DFT results

- orthorhombic ScAsTe [Pnma]: HSE06, with r2SCAN's spin-orbit correction calculated band gap in the cell 0.48 eV